Compound  Symmetry  Case  Method  Remark  Result
h-boron nitride  P6_3/mmc  B-O pair (B_N–O_N), at the measured lattice, charge 0, spin 1/2, about C1 symmetry, nucleus: B with 2 N at 1.44 to 1.46 Å and 1 B at 1.57 Å, 1.57 Å from the atom with the most spin  HSE06  in a test radical the isotropic part was over 25% off the all-electron value  smallest-magnitude ¹¹B A-tensor principal component -5.93 MHz; principal ¹¹B hyperfine coupling constant with the second-largest absolute value -18.2 MHz; principal ¹¹B hyperfine coupling constant with the largest absolute value -20.4 MHz; part of the ¹¹B hyperfine constant a_iso due to core-electron spin polarization -4.56 MHz
reaction in which OH⁻, accompanied by N(CH3)4⁺, splits the Si–N bond of the silicon nitride model fragment Si(NH2)F2-NHSiH3 in an aqueous medium  -  3 extra explicit H2O, [preassociated etchant] = 1 M, associative mechanism  PBE0-D3(BJ)/SMD//B3LYP-D4  this method missed its lab check; the vibrations don't confirm a saddle  activation free energy ΔG‡ from the isolated reactants to TS1 at 25 °C (H transfer with formation of the Si-O bond) 39.9 kJ mol⁻¹
free-standing ML β-ZrNCl containing one P_N point defect  -  -  HSE06  such values missed their lab check  (0/2+) transition level above the valence band 1.37 eV; (0/2+) transition level below the conduction band 1.52 eV; position of the +2/0 defect transition level relative to E_vac -6.06 eV
intact Si–O bond near the amorphous Y2O3/amorphous SiO2 interface  -  0.7 Å into the amorphous SiO2 from interface 1, total charge 0, reaction: among the atoms of Si-O + a free H atom, a step that breaks Y-O, Y-O and Si-O and forms Y-O, Y-O, Y-O and O-H  r2SCAN+rVV10  one path at one site in one model; a more direct path may be much lower; an end point may not be fully relaxed; may include a change elsewhere in the stack; not checked against measurements  saddle-point energy relative to the neutral site and a free H atom 1.05 eV
the reaction Sc(Me-amd)Cp2* → ScCp2* + Me-amd* on Al/Sc-terminated Al3Sc(111) precovered with 2.0 Me-amd per nm²  -  2.03 nm² cell, Me-amd: N,N'-dimethylacetamidinate  harmonic transition-state theory on r2SCAN+rVV10//rev-vdW-DF2  the same calculation in rev-vdW-DF2 missed its lab check on clean surfaces' barriers; may be too fast, as any rise to the separated fragments isn't counted  log10 of the rate constant of the forward reaction in s⁻¹ at 200 °C -19.1; log10 of the rate constant of the forward reaction in s⁻¹ at 300 °C -14.2; log10 of the rate constant of the forward reaction in s⁻¹ at 400 °C -10.7; log₁₀ of the reaction probability per gas-surface collision at 300 °C, without blocking by the layer -25.4
a-Ga-Zn-O (cation ratio Ga:Zn = 5:1)  -  O atom (neighbours Ga at 1.83 Å (which has 4 O), Ga at 1.91 Å (4 O), Zn at 2.00 Å (5 O); 2.59 Å from the defect) at an O vacancy (charge 0; the missing O was bonded to 3 Ga; nearest metals Ga at 1.5 Å, Ga at 1.8 Å, Ga at 2.4 Å, Zn at 3.2 Å and Ga at 3.5 Å)  HSE06 ΔSCF on r2SCAN geometries  not checked against measurements; a learned potential made the glass  oxygen 1s core-level binding energy minus its mean value in the film without defects 0.29 eV
reaction Ir(MeCp)(cod)* → Ir(cyclo[CH2CH2CHCHCH2CHCHCH])(MeCp)* + H* on Ir(100)  -  cod: 1,5-cyclooctadiene  RPBE//rev-vdW-DF2  -  transition-state energy relative to the adsorbed reactant 0.69 eV; E_a,app (from the gas-phase reactant) 0.79 eV
orthorhombic nickel monosilicide (NiSi)  Pnma  K diffusion via vacancies, Si-substitutional, in a pair with V_Si, axes chosen so that c > a > b, rich limits at Δμ_i = 0 or zero vacancy formation energy, whichever is reached first, without other compounds  r²SCAN  this method missed its lab check; an upper bound; diffusion in real samples may be far faster  E_a for diffusion, equilibrium c_v, Ni-rich 0.88 eV; E_a for diffusion, equilibrium c_v, Si-rich 1.83 eV